Calculated properties

* In4TeSe2S (space group P3m1), neutral Te vacancy, 32-atom cell, from the pure elements: WC (remark: doubtful: it includes the strain energy of another functional's geometry) formation energy 1.46 eV
* LiB2C4 (space group Cmmm), neutral B vacancy, 28-atom cell, from the pure elements: PBE+D3(BJ) (remark: doubtful: it includes the strain energy of another functional's geometry) formation energy 3.14 eV
* Al3In2P2As3 (space group R3m), neutral antisite P on the As sublattice (site 2 of 3), 30-atom cell, from the pure elements: PET-MAD-S 1.6+D3(BJ) (machine-learned potential) formation energy -0.09 eV
* ordered Sn0.25Si0.75C (space group P3m1), neutral C vacancy (site 2 of 4), 32-atom cell, from the pure elements: GGA-PBEsol formation energy 0.11 eV